DFT results

HfNiPdZn (I-4m2) by r²SCAN → Zn 3d electron count per atom (filled states) 9.9, mean energy of the filled zinc 3d states measured from the Fermi level -7.76 eV
Sc2ZrIr (Cmcm, orthorhombic) by r²SCAN → Sc 3d electron count per atom (filled states) 1.8, mean energy of the filled scandium 3d states measured from the Fermi level -1.75 eV, Zr 4d electron count per atom (filled states) 3.1, mean energy of the filled zirconium 4d states measured from the Fermi level -1.72 eV, Ir 5d electron count per atom (filled states) 8.1, mean energy of the filled iridium 5d states measured from the Fermi level -3.22 eV
NiRh9Ir2 (P4/mmm, tetragonal) by r²SCAN → Ni 3d electron count per atom (filled states) 8.7, mean energy of the filled nickel 3d states measured from the Fermi level -2.11 eV, Rh 4d electron count per atom (filled states) 8.2, mean energy of the filled rhodium 4d states measured from the Fermi level -3.20 eV, Ir 5d electron count per atom (filled states) 7.8, mean energy of the filled iridium 5d states measured from the Fermi level -3.67 eV
ZnAu2(SO4)4 (Fdd2, orthorhombic) by r²SCAN → Zn 3d electron count per atom (filled states) 10, occupied Zn 3d band center relative to the valence band maximum -3.95 eV, Au 5d electron count per atom (filled states) 8.9, occupied Au 5d band center relative to the valence band maximum -3.33 eV, S 3p electron count per atom (filled states) 1.2, occupied S 3p band center relative to the valence band maximum -6.27 eV
Rb2NaCeF6 (I4/m, tetragonal) by r²SCAN+U → Rb 4p electron count per atom (filled states) 6.0, occupied Rb 4p band center relative to the valence band maximum -11.74 eV, Ce 5d electron count per atom (filled states) 1.0, occupied Ce 5d band center relative to the valence band maximum -5.99 eV, Ce 4f electron count per atom (filled states) 1.2, occupied Ce 4f band center relative to the valence band maximum -0.54 eV
RbK2TiCl6 (P1) by r²SCAN+U+rVV10 → Cl 3p electron count per atom (filled states) 5.6, occupied Cl 3p band center relative to the valence band maximum -2.82 eV
Y3Pt8Cu (R3m, rhombohedral) by r²SCAN → Y 4d electron count per atom (filled states) 2.0, mean energy of the filled yttrium 4d states measured from the Fermi level -3.17 eV, Pt 5d electron count per atom (filled states) 9.0, mean energy of the filled platinum 5d states measured from the Fermi level -3.54 eV, Cu 3d electron count per atom (filled states) 9.8, mean energy of the filled copper 3d states measured from the Fermi level -2.18 eV
TlSn2Br5 (I4/mcm, tetragonal) by r²SCAN+rVV10 → Tl 6s electron count per atom (filled states) 2.0, occupied Tl 6s band center relative to the valence band maximum -3.57 eV, Tl 6p electron count per atom (filled states) 0.8, Sn 5s electron count per atom (filled states) 1.9, occupied Sn 5s band center relative to the valence band maximum -4.82 eV, Sn 5p electron count per atom (filled states) 1.5
Ca2Cu3AuGa4 (P-4m2) by r²SCAN → Ga 4p electron count per atom (filled states) 2.7, mean energy of the filled gallium 4p states measured from the Fermi level -2.76 eV
Y3Zn (Cmcm) by r²SCAN → Y 4d electron count per atom (filled states) 2.1, mean energy of the filled yttrium 4d states measured from the Fermi level -1.07 eV, Zn 3d electron count per atom (filled states) 9.9, mean energy of the filled zinc 3d states measured from the Fermi level -7.11 eV
Mg7Pd2Ga2 (C2/m) by r²SCAN → Pd 4d electron count per atom (filled states) 9.6, mean energy of the filled palladium 4d states measured from the Fermi level -3.51 eV, Ga 4s electron count per atom (filled states) 1.6, mean energy of the filled gallium 4s states measured from the Fermi level -6.29 eV, Ga 4p electron count per atom (filled states) 3.2, mean energy of the filled gallium 4p states measured from the Fermi level -2.74 eV
FrRb3Au4 (R-3m) by r²SCAN → Rb 4p electron count per atom (filled states) 6.0, occupied Rb 4p band center relative to the valence band maximum -11.52 eV, Au 5d electron count per atom (filled states) 9.9, occupied Au 5d band center relative to the valence band maximum -2.59 eV
SrZn3 (Cmcm, orthorhombic) by r²SCAN → Zn 3d electron count per atom (filled states) 10, mean energy of the filled zinc 3d states measured from the Fermi level -7.46 eV
NaAg2IrBr8 (P-1, triclinic) by r²SCAN+rVV10 → Ag 4d electron count per atom (filled states) 9.7, mean energy of the filled silver 4d states measured from the Fermi level -3.32 eV, Ir 5d electron count per atom (filled states) 7.5, mean energy of the filled iridium 5d states measured from the Fermi level -2.50 eV, Br 4p electron count per atom (filled states) 5.3, mean energy of the filled bromine 4p states measured from the Fermi level -2.60 eV
VPd5 (Amm2, orthorhombic) by r²SCAN → V 3d electron count per atom (filled states) 3.7, mean energy of the filled vanadium 3d states measured from the Fermi level -2.10 eV, Pd 4d electron count per atom (filled states) 9.3, mean energy of the filled palladium 4d states measured from the Fermi level -2.93 eV
ordered FrBr0.4Cl0.6 (C2/m, monoclinic) by r²SCAN+rVV10 → Br 4p electron count per atom (filled states) 5.8, occupied Br 4p band center relative to the valence band maximum -0.29 eV, Cl 3p electron count per atom (filled states) 5.8, occupied Cl 3p band center relative to the valence band maximum -0.43 eV
CaAuIn4 (Pmma, orthorhombic) by r²SCAN → Au 5d electron count per atom (filled states) 9.6, mean energy of the filled gold 5d states measured from the Fermi level -5.12 eV, In 5s electron count per atom (filled states) 1.3, mean energy of the filled indium 5s states measured from the Fermi level -5.32 eV, In 5p electron count per atom (filled states) 2.1, mean energy of the filled indium 5p states measured from the Fermi level -3.20 eV
Tl3In2GaI6 (C2/m, monoclinic) by r²SCAN+rVV10 → Tl 6s electron count per atom (filled states) 2.0, occupied Tl 6s band center relative to the valence band maximum -4.82 eV, Tl 6p electron count per atom (filled states) 1.0, In 5s electron count per atom (filled states) 1.9, occupied In 5s band center relative to the valence band maximum -3.02 eV, In 5p electron count per atom (filled states) 1.0
Y3Mg3ZnAl2 (P-62m, hexagonal) by r²SCAN → Y 4d electron count per atom (filled states) 2.3, mean energy of the filled yttrium 4d states measured from the Fermi level -1.42 eV, Zn 3d electron count per atom (filled states) 10, mean energy of the filled zinc 3d states measured from the Fermi level -7.26 eV, Al 3p electron count per atom (filled states) 2.9, mean energy of the filled aluminum 3p states measured from the Fermi level -1.53 eV
TiV2Ga3 (Cmmm, orthorhombic) by r²SCAN → Ga 4p electron count per atom (filled states) 2.4, mean energy of the filled gallium 4p states measured from the Fermi level -3.74 eV
AgZn4Ga5 (C2/m, monoclinic) by r²SCAN → Ag 4d electron count per atom (filled states) 9.8, mean energy of the filled silver 4d states measured from the Fermi level -5.50 eV, Zn 3d electron count per atom (filled states) 10, mean energy of the filled zinc 3d states measured from the Fermi level -7.86 eV, Ga 4s electron count per atom (filled states) 1.3, mean energy of the filled gallium 4s states measured from the Fermi level -6.00 eV
Sc2Pt2In3Ge (Cm) by r²SCAN → In 5p electron count per atom (filled states) 2.3, mean energy of the filled indium 5p states measured from the Fermi level -3.55 eV, Ge 4s electron count per atom (filled states) 1.4, mean energy of the filled germanium 4s states measured from the Fermi level -9.47 eV, Ge 4p electron count per atom (filled states) 3.0, mean energy of the filled germanium 4p states measured from the Fermi level -4.07 eV
Sc2AlGe2 (C2/m, monoclinic) by r²SCAN → Ge 4p electron count per atom (filled states) 3.1, mean energy of the filled germanium 4p states measured from the Fermi level -3.46 eV
Cs2TcOF5 (I4mm, tetragonal) by r²SCAN → Cs 5p electron count per atom (filled states) 6.0, occupied Cs 5p band center relative to the valence band maximum -7.58 eV, Tc 4d electron count per atom (filled states) 4.4, occupied Tc 4d band center relative to the valence band maximum -5.00 eV, O 2p electron count per atom (filled states) 4.7, occupied O 2p band center relative to the valence band maximum -3.91 eV
Ni12Pt2Si7 (P-6, hexagonal) by r²SCAN → Ni 3d electron count per atom (filled states) 8.9, mean energy of the filled nickel 3d states measured from the Fermi level -2.25 eV, Pt 5d electron count per atom (filled states) 9.0, mean energy of the filled platinum 5d states measured from the Fermi level -4.10 eV, Si 3p electron count per atom (filled states) 3.0, mean energy of the filled silicon 3p states measured from the Fermi level -5.04 eV
Zr3Mn2Pd (P4/mmm, tetragonal) by r²SCAN → Zr 4d electron count per atom (filled states) 3.2, mean energy of the filled zirconium 4d states measured from the Fermi level -1.94 eV, Mn 3d electron count per atom (filled states) 5.6, mean energy of the filled manganese 3d states measured from the Fermi level -2.77 eV, Pd 4d electron count per atom (filled states) 9.2, mean energy of the filled palladium 4d states measured from the Fermi level -3.70 eV
ScRhIrAl (F-43m) by r²SCAN → Al 3p electron count per atom (filled states) 2.2, mean energy of the filled aluminum 3p states measured from the Fermi level -3.97 eV
C8H18N8O4S2 (P21/c, monoclinic) by r²SCAN+rVV10 → N 2p electron count per atom (filled states) 3.8, occupied N 2p band center relative to the valence band maximum -5.57 eV, S 3p electron count per atom (filled states) 4.4, occupied S 3p band center relative to the valence band maximum -1.20 eV
La3Ag2Ga9 (Immm, orthorhombic) by r²SCAN → Ga 4s electron count per atom (filled states) 1.1, mean energy of the filled gallium 4s states measured from the Fermi level -6.62 eV, Ga 4p electron count per atom (filled states) 2.1, mean energy of the filled gallium 4p states measured from the Fermi level -3.23 eV
Ba3Pd3Ge (Cmcm) by r²SCAN → Ge 4p electron count per atom (filled states) 3.4, mean energy of the filled germanium 4p states measured from the Fermi level -2.28 eV
ScZr2Ga2 (P4/mbm) by r²SCAN → Ga 4p electron count per atom (filled states) 2.5, mean energy of the filled gallium 4p states measured from the Fermi level -2.10 eV
Rb2SrNb6Cl18 (R-3, rhombohedral) by r²SCAN+rVV10 → Rb 4p electron count per atom (filled states) 6.0, occupied Rb 4p band center relative to the valence band maximum -11.02 eV, Nb 4d electron count per atom (filled states) 3.8, occupied Nb 4d band center relative to the valence band maximum -3.10 eV, Cl 3p electron count per atom (filled states) 5.4, occupied Cl 3p band center relative to the valence band maximum -4.26 eV